We ran rev-vdW-DF2 on the reaction AlH2(acac)* → AlH(acac)* + H* on Al-terminated RuAl(100) (acac: acetylacetonate) (remark: this method missed its lab check) and found that its activation barrier from the adsorbed reactant is 0.65 eV and its energy of the transition state relative to the gas-phase reactant is -2.28 eV.
We ran r2SCAN+rVV10 on Nb adatom on a free-standing h-BN monolayer with a 21.8° 5-7 grain boundary with B-B bonds (where it lands from below) (remark: this method missed its lab check) and found that its height above the sheet's mid-plane is -1.78 Å.
We ran HSE06 on r2SCAN+rVV10 geometries on a (111) superlattice composed of the perovskites SrTiO3 and LaAlO3 (1 and 1 cation planes in turn, stress-free, space group I-4) (remark: not checked against measurements; its symmetry isn't settled) and found that its computed band gap is 4.63 eV.
When the reaction Si3H8* → SiH3SiHSiH3* + H* on Ni/Si-terminated NiSi(010) (axes b < a < c) is calculated with r2SCAN+rVV10//rev-vdW-DF2 (remark: the same calculation in rev-vdW-DF2 missed its lab check; further bonds break past the saddle), the energy of the transition state relative to the gas-phase reactant is -1.66 eV.
We ran HSE06-D3(BJ)//r2SCAN+rVV10 on the reaction O-H* + O-Zr(NEtMe)3* → (O)2Zr(NEtMe)2* + HNEtMe (later ligand exchange; following O-H* + Zr(NEtMe)4 → O-Zr(NEtMe)3* + HNEtMe; the grafted Zr is bonded to one O and one OH of the surface) on amorphous InGaZnO4 with 6.9 OH per nm² (1.16 nm² cell) (remark: r2SCAN+rVV10 missed its lab check on barriers; a higher saddle may lie on the way; may be largely strain; one patch of a glass that a learned potential made; other bonds change too; the saddle covers only a later part of the step; the saddle may be that of another motion) and found that its reverse barrier (from the adsorbed products) is 0.99 eV and its overall barrier (largest rise from any state to a later one, desorption included) is 1.01 eV.
We ran scalar-relativistic ωB97M-V on an isolated O⁰–Au⁰ atom pair (lowest electronic state found, head-on collision, by centre-of-mass energy) (remark: not checked against measurements) and found that its distance of closest approach (at 1000 eV) is 0.494 Å and its distance of closest approach (at 3000 eV) is 0.3338 Å.
When the gas-phase reaction TaMe5 + H2O → TaMe4(OH) + CH4 is calculated with CCSD(T)//PBE0-D3(BJ) (remark: not checked against measurements), the reaction enthalpy at 298 K is -175.5 kJ/mol.
When lanthanum-doped wurtzite GaN (16.7% of cation sites) ((0001) film at +1% biaxial strain, one quasi-random Ga40La8N48 cell) is calculated with HSE06 on r2SCAN+rVV10 geometries (remark: this method missed its lab check), the computed band gap (counting any defect levels) is 2.51 eV.
We ran optB88-vdW//rev-vdW-DF2 on P(CH3)3 adsorbed on Cu(111) (remark: the same calculation in rev-vdW-DF2 missed its lab check on binding energies) and found that its harmonic free energy of adsorption at 10 Pa (200 °C) is -0.26 eV, its harmonic free energy of adsorption at 10 Pa (300 °C) is -0.01 eV and its harmonic free energy of adsorption at 10 Pa (400 °C) is 0.23 eV.
We ran rev-vdW-DF2//PBE0-D3(BJ) on the gas-phase reaction Si(CH3)3(N(C(CH3)(NCH3))(CH3)) → Si(CH3)(N(C(CH3)(NCH3))(CH3)) + C2H6 (remark: not checked against measurements) and found that its reaction enthalpy at 298 K is 136.2 kJ/mol.
We ran PBEsol on rescaled r2SCAN geometries on a free-standing 0.78 nm thick (001) film of MoSi2 in I4/mmm (6 atomic layers, both faces Si-terminated and cut 1.29 Å above the next Mo layer, with 9.7 O atoms/nm² adsorbed in an ordered layer on the top face, 300 K, current along [010]) (remark: not checked against measurements; partly reconstructed from the ideal cut) and found that its ballistic conductance per width is 3.24 G₀/nm, its ballistic conductance per cross-sectional area is 0.322 ×10¹⁵ S/m², its ratio to the bulk's ballistic conductance per area is 2.74 and its ratio to the bulk's conductivity (at the same constant relaxation time) is 1.37.
When the reaction SiH4(g) → SiH3* + H* (dissociative adsorption; SiH3 goes to the Ge atom and H to the Ga atom) at the two atoms of one dimer (bare Ge and bare Ga) on bare germanium (001) wafer surface, 2×1 reconstructed (2.56 nm² cell) is calculated with r2SCAN+rVV10 (remark: this method missed its lab check on barriers), the activation barrier (from the adsorbed state) is 0.71 eV, the transition-state energy (relative to the separated reactants) is 0.39 eV, the reverse barrier is 1.37 eV and the overall barrier (largest rise from any state to a later one) is 0.71 eV.
We ran RPBE on C2H4 adsorbed on bare Mo(110) (coverage 0.89 per nm², reacted: split into C2H2 (on Mo) and 2 × H (on Mo), 2 C-H bonds opened) (remark: the same calculation in r2SCAN+rVV10 missed its lab check; other products may be lower) and found that its reactive adsorption energy from the gas (negative if exothermic) is -2.07 eV.
When an isolated S⁰–Hg⁰ atom pair (lowest electronic state found, the interaction energy over the bare nuclei's repulsion) is calculated with scalar-relativistic r2SCAN (remark: not checked against measurements), the screening function (2.2 Å apart) is -6.31e-05 and the screening function (2.4 Å apart) is -7.85e-05.
When the gas-phase dissociative ionization e⁻ + Hf(NMe2)(OH)2 → Hf(OH)2⁺ + NMe2 + 2 e⁻ is calculated with r2SCAN-D4//ωB97X-D3(BJ) (remark: not checked against measurements), the thermochemical threshold energy at 0 K is 10.23 eV.
We ran ωB97X-D3(BJ) on gaseous CH3CCl3⁻ (doublet, in loosely held pieces, anion of: 1,1,1-trichloroethane) and found that its shortest C-H distance is 1.091 Å, its C-C distance is 1.481 Å and its shortest C-Cl distance is 1.712 Å.